Measurements on Bi2O3 (P21/c) find a cohesive energy of 1735.6 kJ/mol, or 3.5977 eV per atom (298.15 K, enthalpy of atomisation at 298 K). Measurements on Bi2O3 (bismite, P21/c) find a density of 9200 kg/m³ (298 K). r2SCAN+rVV10 predicts that orthorhombic bismuth oxide (Bi2O3) [Iba2, no. 45] has a density of 9.08 g/cm³ and a cohesive energy of 4.02 eV/atom.
r2SCAN+rVV10 predicts that YCr2NbS6 [R-3] has a largest atomic moment of 2.93 μB, a magnetisation of 0.46 T and a lead of parallel spins over the best other order of 22 meV per magnetic atom.
r2SCAN gives monoclinic SrLaNbVO6 [Pc, no. 7] a largest atomic moment of 1.88 μB, a magnetisation of 0.00 T and a lead of parallel spins over the best other order of -69 meV per magnetic atom.
r2SCAN gives orthorhombic TlFe2Se2 [Cmcm, no. 63] an energy of formation of -0.37 eV per atom.
r2SCAN predicts that L12 Mg3In has a density of 3.51 g/cm³, an energy above competing phases of -7 meV/atom, a cohesive energy of 1.99 eV/atom and a states at Fermi level of 0.37 per eV per atom.
PBE gives Li2FeO4 [I-42d] a density of 2.67 g/cm³, an energy above competing phases of 9 meV/atom and a cohesive energy of 4.42 eV/atom.
r2SCAN+U gives triclinic lithium manganese silicate (Li2MnSiO4) [P1, no. 1] a density of 3.15 g/cm³.
r2SCAN+rVV10 predicts that trigonal Ga2HfCl6 [P-31m, no. 162] has a volume of 28.9 Å³ per atom.
HSE06 predicts that hexagonal KNaSe [P6_3/mmc, no. 194] has a computed band gap of 2.76 eV.
r2SCAN predicts that CaHgO2 [P63/mmc] has an energy of formation of -1.90 eV per atom.
r2SCAN gives half-Heusler TiPtGe [F-43m] a density of 9.97 g/cm³, an energy above competing phases of -232 meV/atom and a cohesive energy of 5.72 eV/atom.
PBE predicts that Fe2VSn [I4/mmm] has an energy of formation of -0.03 eV per atom.
r2SCAN+rVV10 gives orthorhombic (C2H8N)2(Br2)Br2 [Pmna, no. 53] an energy of formation of -0.31 eV per atom.
r2SCAN+rVV10 predicts that monoclinic WMo2Te6 [Cm, no. 8] has a volume of 26.0 Å³ per atom.
r2SCAN gives cubic FeNiAl2 [Fm-3m, no. 225] a net moment of 0.00 μB per atom.
HSE06 predicts that Y2GeTe4 [R-3m] has a computed least direct gap of 1.65 eV.